According to DFT-HSE06, TiNb2C2 in Immm (remark: without LO-TO splitting) has an ω_max(Γ) of 660 cm^-1.